First-principles data

Compound & Space group & Case & Method & Remark & Result \\
\hline
benitoite (TiBaSi3O9) & - & CB electrons & HSE06 + spin-orbit coupling & The electrons are so heavy that they may hop rather than move in bands, which the calculation assumes & absolute Seebeck coefficient S(T = 300 K) at doping level N = 1e+18 cm⁻³ -823 uV/K; absolute Seebeck coefficient S(T = 300 K) at doping level N = 1e+19 cm⁻³ -624 uV/K; absolute Seebeck coefficient S(T = 300 K) at doping level N = 1e+20 cm⁻³ -426 uV/K; absolute Seebeck coefficient S(T = 300 K) at doping level N = 1e+21 cm⁻³ -231 uV/K \\
orthorhombic Ca2GeSe3 & Immm & CB electrons & HSE06 + spin-orbit coupling & - & absolute Seebeck coefficient S(T = 300 K) at doping level N = 1e+18 cm⁻³ -492 uV/K; absolute Seebeck coefficient S(T = 300 K) at doping level N = 1e+19 cm⁻³ -297 uV/K; absolute Seebeck coefficient S(T = 300 K) at doping level N = 1e+20 cm⁻³ -118 uV/K; absolute Seebeck coefficient S(T = 300 K) at doping level N = 1e+21 cm⁻³ -34 uV/K \\
cubic CaB6 & Pm-3m & valence-band holes & HSE06 + spin-orbit coupling & - & absolute Seebeck coefficient S(T = 300 K) at doping level N = 1e+18 cm⁻³ 479 uV/K; absolute Seebeck coefficient S(T = 300 K) at doping level N = 1e+19 cm⁻³ 284 uV/K; absolute Seebeck coefficient S(T = 300 K) at doping level N = 1e+20 cm⁻³ 115 uV/K; absolute Seebeck coefficient S(T = 300 K) at doping level N = 1e+21 cm⁻³ 36 uV/K \\
cubic AgSbO3 & Fd-3m & CB electrons & r²SCAN + spin-orbit coupling & The undoped crystal's own electrons and holes change the coefficient by 10 μV/K or more up to 10¹⁸ per cm³ at 900 K, and the second set's often at heavier doping and lower temperature too. Those values hang on the gap, and on giving electrons and holes the same relaxation time. r2SCAN usually makes a gap too narrow. HSE06 gives these bands a gap of 2.00 eV & absolute Seebeck coefficient S(T = 300 K) at doping level N = 1e+18 cm⁻³ -320 uV/K; absolute Seebeck coefficient S(T = 300 K) at doping level N = 1e+19 cm⁻³ -141 uV/K; absolute Seebeck coefficient S(T = 300 K) at doping level N = 1e+20 cm⁻³ -37 uV/K \\
tetragonal AgO & I41/a & CB electrons & r²SCAN + spin-orbit coupling & The undoped crystal's own electrons and holes change the coefficient by 10 μV/K or more up to 10¹⁹ per cm³ at 300 K, up to 10²⁰ at 600 K and up to 10²¹ at 900 K, and the second set's often at heavier doping and lower temperature too. Those values hang on the gap, and on giving electrons and holes the same relaxation time. r2SCAN usually makes a gap too narrow. HSE06 gives these bands a gap of 0.89 eV & absolute Seebeck coefficient S(T = 300 K) at doping level N = 1e+18 cm⁻³ -243 uV/K; absolute Seebeck coefficient S(T = 300 K) at doping level N = 1e+19 cm⁻³ -431 uV/K; absolute Seebeck coefficient S(T = 300 K) at doping level N = 1e+20 cm⁻³ -264 uV/K; absolute Seebeck coefficient S(T = 300 K) at doping level N = 1e+21 cm⁻³ -77 uV/K \\
rhombohedral K2CdSe2O6 & R-3m & CB electrons & r²SCAN + spin-orbit coupling & - & absolute Seebeck coefficient S(T = 300 K) at doping level N = 1e+18 cm⁻³ -458 uV/K; absolute Seebeck coefficient S(T = 300 K) at doping level N = 1e+19 cm⁻³ -264 uV/K; absolute Seebeck coefficient S(T = 300 K) at doping level N = 1e+20 cm⁻³ -103 uV/K; absolute Seebeck coefficient S(T = 300 K) at doping level N = 1e+21 cm⁻³ -91 uV/K \\
orthorhombic GaRbCl4 & Pnma & CB electrons & r²SCAN + spin-orbit coupling & - & absolute Seebeck coefficient S(T = 300 K) at doping level N = 1e+18 cm⁻³ -430 uV/K; absolute Seebeck coefficient S(T = 300 K) at doping level N = 1e+19 cm⁻³ -238 uV/K; absolute Seebeck coefficient S(T = 300 K) at doping level N = 1e+20 cm⁻³ -87 uV/K; absolute Seebeck coefficient S(T = 300 K) at doping level N = 1e+21 cm⁻³ -35 uV/K \\
Li6WN4 & P42/nmc & holes & r²SCAN + spin-orbit coupling & - & absolute Seebeck coefficient S(T = 300 K) at doping level N = 1e+18 cm⁻³ 605 uV/K; absolute Seebeck coefficient S(T = 300 K) at doping level N = 1e+19 cm⁻³ 407 uV/K; absolute Seebeck coefficient S(T = 300 K) at doping level N = 1e+20 cm⁻³ 219 uV/K; absolute Seebeck coefficient S(T = 300 K) at doping level N = 1e+21 cm⁻³ 100 uV/K \\
orthorhombic AlNaF4 & Cmcm & valence-band holes & r²SCAN + spin-orbit coupling & - & absolute Seebeck coefficient S(T = 300 K) at doping level N = 1e+18 cm⁻³ 752 uV/K; absolute Seebeck coefficient S(T = 300 K) at doping level N = 1e+19 cm⁻³ 554 uV/K; absolute Seebeck coefficient S(T = 300 K) at doping level N = 1e+20 cm⁻³ 356 uV/K; absolute Seebeck coefficient S(T = 300 K) at doping level N = 1e+21 cm⁻³ 160 uV/K \\
3R-MoTe2 & R3m & valence-band holes & r²SCAN + spin-orbit coupling & The undoped crystal's own electrons and holes change the coefficient by 10 μV/K or more up to 10¹⁹ per cm³ at 900 K, and the second set's often at heavier doping and lower temperature too. Those values hang on the gap, and on giving electrons and holes the same relaxation time. r2SCAN usually makes a gap too narrow. HSE06 gives these bands a gap of 1.18 eV & absolute Seebeck coefficient S(T = 300 K) at doping level N = 1e+18 cm⁻³ 589 uV/K; absolute Seebeck coefficient S(T = 300 K) at doping level N = 1e+19 cm⁻³ 393 uV/K; absolute Seebeck coefficient S(T = 300 K) at doping level N = 1e+20 cm⁻³ 212 uV/K; absolute Seebeck coefficient S(T = 300 K) at doping level N = 1e+21 cm⁻³ 70 uV/K \\
monoclinic C9H9Br2CuN2 & C2/m & CB electrons & r²SCAN + spin-orbit coupling & The undoped crystal's own electrons and holes change the coefficient by 10 μV/K or more up to 10¹⁹ per cm³ at 300 K, up to 10²⁰ at 600 K and up to 10²¹ at 900 K, and the second set's often at heavier doping and lower temperature too. Those values hang on the gap, and on giving electrons and holes the same relaxation time. r2SCAN usually makes a gap too narrow. HSE06 gives these bands a gap of 1.19 eV & absolute Seebeck coefficient S(T = 300 K) at doping level N = 1e+18 cm⁻³ -396 uV/K; absolute Seebeck coefficient S(T = 300 K) at doping level N = 1e+19 cm⁻³ -471 uV/K; absolute Seebeck coefficient S(T = 300 K) at doping level N = 1e+20 cm⁻³ -291 uV/K; absolute Seebeck coefficient S(T = 300 K) at doping level N = 1e+21 cm⁻³ -97 uV/K \\
monoclinic Pb2O3 & P21/c & CB electrons & r²SCAN + spin-orbit coupling & - & absolute Seebeck coefficient S(T = 300 K) at doping level N = 1e+18 cm⁻³ -615 uV/K; absolute Seebeck coefficient S(T = 300 K) at doping level N = 1e+19 cm⁻³ -417 uV/K; absolute Seebeck coefficient S(T = 300 K) at doping level N = 1e+20 cm⁻³ -223 uV/K; absolute Seebeck coefficient S(T = 300 K) at doping level N = 1e+21 cm⁻³ -58 uV/K \\
HgZnSe2 & P-4m2 & electrons & r²SCAN + spin-orbit coupling & The undoped crystal's own electrons and holes change the coefficient by 10 μV/K or more up to 10¹⁸ per cm³ at 600 K and up to 10¹⁸ at 900 K, and the second set's often at heavier doping and lower temperature too. Those values hang on the gap, and on giving electrons and holes the same relaxation time. r2SCAN usually makes a gap too narrow. HSE06 gives these bands a gap of 0.79 eV & absolute Seebeck coefficient S(T = 300 K) at doping level N = 1e+18 cm⁻³ -133 uV/K; absolute Seebeck coefficient S(T = 300 K) at doping level N = 1e+19 cm⁻³ -45 uV/K \\
rhombohedral PdZnF6 & R-3 & valence-band holes & HSE06 + spin-orbit coupling & - & absolute Seebeck coefficient S(T = 300 K) at doping level N = 1e+18 cm⁻³ 751 uV/K; absolute Seebeck coefficient S(T = 300 K) at doping level N = 1e+19 cm⁻³ 553 uV/K; absolute Seebeck coefficient S(T = 300 K) at doping level N = 1e+20 cm⁻³ 355 uV/K; absolute Seebeck coefficient S(T = 300 K) at doping level N = 1e+21 cm⁻³ 167 uV/K \\
orthorhombic KB5O6(OH)4·2H2O & Aea2 & valence-band holes & HSE06 + spin-orbit coupling & The holes are so heavy that they may hop rather than move in bands, which the calculation assumes & absolute Seebeck coefficient S(T = 300 K) at doping level N = 1e+18 cm⁻³ 710 uV/K; absolute Seebeck coefficient S(T = 300 K) at doping level N = 1e+19 cm⁻³ 512 uV/K; absolute Seebeck coefficient S(T = 300 K) at doping level N = 1e+20 cm⁻³ 315 uV/K; absolute Seebeck coefficient S(T = 300 K) at doping level N = 1e+21 cm⁻³ 123 uV/K \\
SrTaAsO6 & P312 & electrons & r²SCAN + spin-orbit coupling & - & absolute Seebeck coefficient S(T = 300 K) at doping level N = 1e+18 cm⁻³ -456 uV/K; absolute Seebeck coefficient S(T = 300 K) at doping level N = 1e+19 cm⁻³ -262 uV/K; absolute Seebeck coefficient S(T = 300 K) at doping level N = 1e+20 cm⁻³ -100 uV/K; absolute Seebeck coefficient S(T = 300 K) at doping level N = 1e+21 cm⁻³ -29 uV/K \\
orthorhombic SnAsO4F & Pnma & CB electrons & HSE06 + spin-orbit coupling & - & absolute Seebeck coefficient S(T = 300 K) at doping level N = 1e+18 cm⁻³ -369 uV/K; absolute Seebeck coefficient S(T = 300 K) at doping level N = 1e+19 cm⁻³ -182 uV/K; absolute Seebeck coefficient S(T = 300 K) at doping level N = 1e+20 cm⁻³ -53 uV/K \\
tetragonal Sc2Sr2O5 & P4/mmm & CB electrons & r²SCAN + spin-orbit coupling & - & absolute Seebeck coefficient S(T = 300 K) at doping level N = 1e+18 cm⁻³ -461 uV/K; absolute Seebeck coefficient S(T = 300 K) at doping level N = 1e+19 cm⁻³ -267 uV/K; absolute Seebeck coefficient S(T = 300 K) at doping level N = 1e+20 cm⁻³ -101 uV/K; absolute Seebeck coefficient S(T = 300 K) at doping level N = 1e+21 cm⁻³ -24 uV/K \\
Cd4ZnTe5 & R3m & holes & r²SCAN + spin-orbit coupling & The undoped crystal's own electrons and holes change the coefficient by 10 μV/K or more up to 10¹⁸ per cm³ at 900 K, and the second set's often at heavier doping and lower temperature too. Those values hang on the gap, and on giving electrons and holes the same relaxation time. r2SCAN usually makes a gap too narrow. HSE06 gives these bands a gap of 1.28 eV & absolute Seebeck coefficient S(T = 300 K) at doping level N = 1e+18 cm⁻³ 414 uV/K; absolute Seebeck coefficient S(T = 300 K) at doping level N = 1e+19 cm⁻³ 233 uV/K; absolute Seebeck coefficient S(T = 300 K) at doping level N = 1e+20 cm⁻³ 102 uV/K; absolute Seebeck coefficient S(T = 300 K) at doping level N = 1e+21 cm⁻³ 31 uV/K \\
rhombohedral RhAgS2 & R-3m & CB electrons & r²SCAN + spin-orbit coupling & The undoped crystal's own electrons and holes change the coefficient by 10 μV/K or more up to 10¹⁸ per cm³ at 900 K, and the second set's often at heavier doping and lower temperature too. Those values hang on the gap, and on giving electrons and holes the same relaxation time. r2SCAN usually makes a gap too narrow. HSE06 gives these bands a gap of 1.64 eV & absolute Seebeck coefficient S(T = 300 K) at doping level N = 1e+18 cm⁻³ -503 uV/K; absolute Seebeck coefficient S(T = 300 K) at doping level N = 1e+19 cm⁻³ -308 uV/K; absolute Seebeck coefficient S(T = 300 K) at doping level N = 1e+20 cm⁻³ -132 uV/K; absolute Seebeck coefficient S(T = 300 K) at doping level N = 1e+21 cm⁻³ -37 uV/K \\
monoclinic YSeO4F & C2/m & valence-band holes & HSE06 + spin-orbit coupling & The holes are so heavy that they may hop rather than move in bands, which the calculation assumes & absolute Seebeck coefficient S(T = 300 K) at doping level N = 1e+18 cm⁻³ 790 uV/K; absolute Seebeck coefficient S(T = 300 K) at doping level N = 1e+19 cm⁻³ 591 uV/K; absolute Seebeck coefficient S(T = 300 K) at doping level N = 1e+20 cm⁻³ 393 uV/K; absolute Seebeck coefficient S(T = 300 K) at doping level N = 1e+21 cm⁻³ 190 uV/K \\
glaserite-type V2ErK3O8 & P-3m1 & valence-band holes & HSE06 hybrid DFT & - & absolute Seebeck coefficient S(T = 300 K) at doping level N = 1e+18 cm⁻³ 759 uV/K; absolute Seebeck coefficient S(T = 300 K) at doping level N = 1e+19 cm⁻³ 561 uV/K; absolute Seebeck coefficient S(T = 300 K) at doping level N = 1e+20 cm⁻³ 364 uV/K; absolute Seebeck coefficient S(T = 300 K) at doping level N = 1e+21 cm⁻³ 172 uV/K \\
AuAsO4 & C2/c & holes & HSE06 + spin-orbit coupling & - & absolute Seebeck coefficient S(T = 300 K) at doping level N = 1e+18 cm⁻³ 691 uV/K; absolute Seebeck coefficient S(T = 300 K) at doping level N = 1e+19 cm⁻³ 493 uV/K; absolute Seebeck coefficient S(T = 300 K) at doping level N = 1e+20 cm⁻³ 303 uV/K; absolute Seebeck coefficient S(T = 300 K) at doping level N = 1e+21 cm⁻³ 154 uV/K \\
Na2Zn2O3 & P21/c & holes & HSE06 + spin-orbit coupling & - & absolute Seebeck coefficient S(T = 300 K) at doping level N = 1e+18 cm⁻³ 524 uV/K; absolute Seebeck coefficient S(T = 300 K) at doping level N = 1e+19 cm⁻³ 329 uV/K; absolute Seebeck coefficient S(T = 300 K) at doping level N = 1e+20 cm⁻³ 161 uV/K; absolute Seebeck coefficient S(T = 300 K) at doping level N = 1e+21 cm⁻³ 78 uV/K \\
orthorhombic Ta6BaO16 & Amm2 & CB electrons & HSE06 + spin-orbit coupling & - & absolute Seebeck coefficient S(T = 300 K) at doping level N = 1e+18 cm⁻³ -542 uV/K; absolute Seebeck coefficient S(T = 300 K) at doping level N = 1e+19 cm⁻³ -345 uV/K; absolute Seebeck coefficient S(T = 300 K) at doping level N = 1e+20 cm⁻³ -163 uV/K; absolute Seebeck coefficient S(T = 300 K) at doping level N = 1e+21 cm⁻³ -44 uV/K \\
triclinic Ge7Si25 & P1 & valence-band holes & HSE06 + spin-orbit coupling & - & absolute Seebeck coefficient S(T = 300 K) at doping level N = 1e+18 cm⁻³ 452 uV/K; absolute Seebeck coefficient S(T = 300 K) at doping level N = 1e+19 cm⁻³ 263 uV/K; absolute Seebeck coefficient S(T = 300 K) at doping level N = 1e+20 cm⁻³ 104 uV/K; absolute Seebeck coefficient S(T = 300 K) at doping level N = 1e+21 cm⁻³ 34 uV/K \\
hexagonal BiBaNa & P-62m & CB electrons & r²SCAN + spin-orbit coupling & The undoped crystal's own electrons and holes change the coefficient by 10 μV/K or more up to 10¹⁸ per cm³ at 900 K, and the second set's often at heavier doping and lower temperature too. Those values hang on the gap, and on giving electrons and holes the same relaxation time. r2SCAN usually makes a gap too narrow. HSE06 gives these bands a gap of 0.47 eV & absolute Seebeck coefficient S(T = 300 K) at doping level N = 1e+18 cm⁻³ -216 uV/K; absolute Seebeck coefficient S(T = 300 K) at doping level N = 1e+19 cm⁻³ -88 uV/K; absolute Seebeck coefficient S(T = 300 K) at doping level N = 1e+20 cm⁻³ -71 uV/K \\
delta-AlO3H3 & - & CB electrons & HSE06 + spin-orbit coupling & - & absolute Seebeck coefficient S(T = 300 K) at doping level N = 1e+18 cm⁻³ -384 uV/K; absolute Seebeck coefficient S(T = 300 K) at doping level N = 1e+19 cm⁻³ -195 uV/K; absolute Seebeck coefficient S(T = 300 K) at doping level N = 1e+20 cm⁻³ -59 uV/K \\
hexagonal InScO3 & P63/mmc & valence-band holes & r²SCAN + spin-orbit coupling & - & absolute Seebeck coefficient S(T = 300 K) at doping level N = 1e+18 cm⁻³ 766 uV/K; absolute Seebeck coefficient S(T = 300 K) at doping level N = 1e+19 cm⁻³ 568 uV/K; absolute Seebeck coefficient S(T = 300 K) at doping level N = 1e+20 cm⁻³ 371 uV/K; absolute Seebeck coefficient S(T = 300 K) at doping level N = 1e+21 cm⁻³ 188 uV/K \\
monoclinic CdAg4Ge2S7 & Cc & CB electrons & r²SCAN + spin-orbit coupling & - & absolute Seebeck coefficient S(T = 300 K) at doping level N = 1e+18 cm⁻³ -275 uV/K; absolute Seebeck coefficient S(T = 300 K) at doping level N = 1e+19 cm⁻³ -109 uV/K; absolute Seebeck coefficient S(T = 300 K) at doping level N = 1e+20 cm⁻³ -30 uV/K \\
rhombohedral Cd4TeSe3 & R3m & valence-band holes & r²SCAN + spin-orbit coupling & The undoped crystal's own electrons and holes change the coefficient by 10 μV/K or more up to 10¹⁹ per cm³ at 600 K and up to 10¹⁹ at 900 K, and the second set's often at heavier doping and lower temperature too. Those values, of which some even have their sign reversed, hang on the gap, and on giving electrons and holes the same relaxation time. r2SCAN usually makes a gap too narrow. HSE06 gives these bands a gap of 0.63 eV & absolute Seebeck coefficient S(T = 300 K) at doping level N = 1e+18 cm⁻³ 405 uV/K; absolute Seebeck coefficient S(T = 300 K) at doping level N = 1e+19 cm⁻³ 210 uV/K; absolute Seebeck coefficient S(T = 300 K) at doping level N = 1e+20 cm⁻³ 48 uV/K \\
orthorhombic Al2SrO4 & Ama2 & valence-band holes & HSE06 + spin-orbit coupling & - & absolute Seebeck coefficient S(T = 300 K) at doping level N = 1e+18 cm⁻³ 692 uV/K; absolute Seebeck coefficient S(T = 300 K) at doping level N = 1e+19 cm⁻³ 494 uV/K; absolute Seebeck coefficient S(T = 300 K) at doping level N = 1e+20 cm⁻³ 302 uV/K; absolute Seebeck coefficient S(T = 300 K) at doping level N = 1e+21 cm⁻³ 136 uV/K \\